[r2SCAN] ZrTi2C (R-3m): cell volume per atom = 15.7 Å³ per atom
[r2SCAN+D4] C14H6N6Se (P-1): cell volume per atom = 10.7 Å³ per atom
[r2SCAN+rVV10] Zn4PF5 (P31m, no. 157): cell volume per atom = 19.1 Å³ per atom
[r2SCAN] MoLaN3 (P4mm, no. 99): cell volume per atom = 13.7 Å³ per atom
[r2SCAN+rVV10] MgNi5As4 (P-3m1): cell volume per atom = 14.9 Å³ per atom
[r2SCAN] Cs3Li2Al3TiF18 (R3m): cell volume per atom = 16.5 Å³ per atom
[r2SCAN] Al3BC3 (Pnma, no. 62): cell volume per atom = 11.4 Å³ per atom
[r2SCAN] PbPdNd2 (Pmn2_1, no. 31): cell volume per atom = 28.1 Å³ per atom